PdV3S6 in P-1 by r2SCAN -> maximum ρλ over the transport axes 109 ×10⁻¹⁶ Ω m²
tetragonal NbRhPdPt in I$\bar{4}$m2 by r2SCAN -> maximum ρλ over the transport axes 12.2 ×10⁻¹⁶ Ω m²
Sc2IrAu in P4/mmm by r2SCAN -> maximum ρλ over the transport axes 16.3 ×10⁻¹⁶ Ω m²
Cu9Au2Zn in P4/mmm by r2SCAN -> maximum ρλ over the transport axes 8.52 ×10⁻¹⁶ Ω m²
Ni2RhZnC in P4/mmm by r2SCAN -> maximum ρλ over the transport axes 13.0 ×10⁻¹⁶ Ω m²
tetragonal RhPt$_{12}$Cu$_3$ in P4/mmm by r2SCAN -> maximum ρλ over the transport axes 9.76 ×10⁻¹⁶ Ω m², transport spin polarisation 15 %
rhombohedral Y$_3$Mg$_2$Cu$_7$ in R$\bar{3}$m by r2SCAN -> maximum ρλ over the transport axes 13.0 ×10⁻¹⁶ Ω m²
Ca3Au2Ga9 in Immm by r2SCAN -> maximum ρλ over the transport axes 34.5 ×10⁻¹⁶ Ω m²
hexagonal Sr$_2$Ni$_2$AsP in P$\bar{6}$m2 by r2SCAN -> maximum ρλ over the transport axes 222 ×10⁻¹⁶ Ω m², transport spin polarisation -5 %
hexagonal SrAlGe in P6$_3$/mmc by r2SCAN -> maximum ρλ over the transport axes 25.2 ×10⁻¹⁶ Ω m²
tetragonal BaPd$_2$Ge$_2$ in I4/mmm by r2SCAN -> maximum ρλ over the transport axes 26.0 ×10⁻¹⁶ Ω m²
tetragonal NbNi$_5$Ga$_4$ in P4/mmm by r2SCAN -> maximum ρλ over the transport axes 12.7 ×10⁻¹⁶ Ω m²
NdFe2Si2 in I4/mmm by r2SCAN -> maximum ρλ over the transport axes 24.1 ×10⁻¹⁶ Ω m², transport spin polarisation 81 %
monoclinic Ti$_2$Pd$_3$Au$_6$ in C2/m by r2SCAN -> maximum ρλ over the transport axes 28.1 ×10⁻¹⁶ Ω m²
Hf3TcRu2 in P4/mmm by r2SCAN -> maximum ρλ over the transport axes 17.1 ×10⁻¹⁶ Ω m²
Y6Rh5Cu in Cmmm by r2SCAN -> maximum ρλ over the transport axes 16.7 ×10⁻¹⁶ Ω m²
orthorhombic Sc$_8$RhSn$_2$ in Immm by r2SCAN -> maximum ρλ over the transport axes 38.0 ×10⁻¹⁶ Ω m², transport spin polarisation -11 %
tetragonal V$_2$WRu$_3$ in P4/mmm by r2SCAN -> maximum ρλ over the transport axes 32.2 ×10⁻¹⁶ Ω m²
Sc5Zr5Sb6 in Amm2 by r2SCAN -> maximum ρλ over the transport axes 38.9 ×10⁻¹⁶ Ω m²
monoclinic Ti$_4$ZnSn in C2/m by r2SCAN -> maximum ρλ over the transport axes 36.8 ×10⁻¹⁶ Ω m²
tetragonal ZrIr$_3$Al$_2$ in P4/mmm by r2SCAN -> maximum ρλ over the transport axes 14.1 ×10⁻¹⁶ Ω m²
tetragonal HfTa$_2$Ir$_9$ in P4/mmm by r2SCAN -> maximum ρλ over the transport axes 14.8 ×10⁻¹⁶ Ω m²
monoclinic Mg$_8$CuAu$_2$ in C2/m by r2SCAN -> maximum ρλ over the transport axes 17.3 ×10⁻¹⁶ Ω m²
hexagonal Mg$_3$Au$_2$In$_3$ in P$\bar{6}$2m by r2SCAN -> maximum ρλ over the transport axes 12.3 ×10⁻¹⁶ Ω m²
tetragonal YHfSn in P4/nmm by r2SCAN -> maximum ρλ over the transport axes 69.6 ×10⁻¹⁶ Ω m², transport spin polarisation 2 %
trigonal Ca$_3$Pt$_2$Zn$_2$As$_4$ in P$\bar{3}$m1 by r2SCAN -> maximum ρλ over the transport axes 889 ×10⁻¹⁶ Ω m²
monoclinic Ca$_2$Rh$_2$As in C2/c by r2SCAN -> maximum ρλ over the transport axes 89.8 ×10⁻¹⁶ Ω m²
monoclinic Li$_3$MnPtO$_6$ in C2 by r2SCAN -> maximum ρλ over the transport axes 200 ×10⁻¹⁶ Ω m², transport spin polarisation 100 %
tetragonal Pd$_5$TlSe in P4/mmm by r2SCAN -> maximum ρλ over the transport axes 20.5 ×10⁻¹⁶ Ω m²
tetragonal FeNi$_6$Pd in P4/mmm by r2SCAN -> maximum ρλ over the transport axes 9.44 ×10⁻¹⁶ Ω m², transport spin polarisation 58 %
monoclinic Ag$_2$InS$_3$ in Cc by r2SCAN -> maximum ρλ over the transport axes 43.3 ×10⁻¹⁶ Ω m²
LaNiSn in C2/m by r2SCAN -> maximum ρλ over the transport axes 18.7 ×10⁻¹⁶ Ω m²